DFT results

the reaction 2 NiCp2(g) + SiHCl3(g) + 3 H2(g) → Ni2Si(s) + 4 CpH(g) + 3 HCl(g) was studied in CCSD(T) with measured sublimation enthalpies and rev-vdW-DF2's formation energy of the solid, where its reaction enthalpy at 298 K equals 0.24 eV. the reaction Rh(CH2CHCHCH2)Cp(g) + 1/4 CH3OH(g) → Rh(s) + CpH(g) + CH2CHCHCH2(g) + 1/4 CO(g) was studied in ωB97M-V with measured sublimation enthalpies (remark: this method missed its lab check), where its reaction enthalpy at 298 K equals -0.23 eV. Within CCSD(T) with measured sublimation enthalpies and rev-vdW-DF2's formation energy of the solid, the reaction 3 MoCl4(g) + 7/2 SiH2I2(g) → Mo3Si(s) + 5/2 SiCl2(g) + 7 HCl(g) + 7 I(g) is found to have a reaction enthalpy at 298 K of 8.82 eV. the reaction W((CH3)3CN)2(N(CH3)2)2(g) + 2/3 Si3H8(g) → WSi2(s) + 2 CH3C(CH2)CH3(g) + 2 CH3NCH2(g) + 5/3 H2(g) + 2 NH3(g) was studied in ωB97M(2) with measured sublimation enthalpies and rev-vdW-DF2's formation energy of the solid (remark: the same calculation in ωB97M-V missed its lab check), where its reaction enthalpy at 298 K equals 1.22 eV. Within CCSD(T) with measured sublimation enthalpies, the reaction Ru(cymene)(chd)(g) + 21 H2(g) → Ru(s) + 16 CH4(g) (chd: 1,3-cyclohexadiene, cymene: p-cymene) is found to have a reaction enthalpy at 298 K of -13.83 eV. the reaction Mo(CH2CHCH2)4(g) + (CH3)2NNH2(g) → Mo(s) + 11/3 CH3CHCH2(g) + CH3NCH2(g) + HCN(g) was studied in ωB97M-V with measured sublimation enthalpies (remark: this method missed its lab check), where its reaction enthalpy at 298 K equals -1.65 eV. the reaction 2 RuCp2(g) + 3 SiH4(g) → Ru2Si3(s) + 2 CpH(g) + 5 C2H4(g) was studied in ωB97M(2) with measured sublimation enthalpies and rev-vdW-DF2's formation energy of the solid (remark: the same calculation in ωB97M-V missed its lab check), where its reaction enthalpy at 298 K equals -1.90 eV. Within ωB97M-V with measured sublimation enthalpies and rev-vdW-DF2's formation energy of the solid, the reaction Mo(N(CH3)2)4(g) + 6 SiH2Cl2(g) → MoSi2(s) + 4 SiHCl3(g) + 4 CH3NCH2(g) + 6 H2(g) (remark: this method missed its lab check) is found to have a reaction enthalpy at 298 K of 0.00 eV.